{"formula": "bare (111)-oriented aluminum surface", "case": "ordered monolayer of the phosphonic acid C11H25O3P (R-PO(OH)2 → RPO3H* + ½ H2, R = undecyl), molecules packed at 3.63 per nm², 1 to a cell", "xc": "rev-vdW-DF2", "remark": "not checked against measurements", "work function of the bare surface [eV]": 4.30}
{"formula": "bare (111)-oriented iridium surface", "case": "ordered monolayer of the carboxylic acid C11H5F17O2 (R-COOH → RCOO* + ½ H2, R = 1H,1H,2H,2H-perfluorodecyl), molecules packed at 2.62 per nm², 1 to a cell", "xc": "optB88-vdW on rev-vdW-DF2 geometries", "remark": "not checked against measurements; noisy by about 0.05 eV", "work function of the bare surface [eV]": 5.78}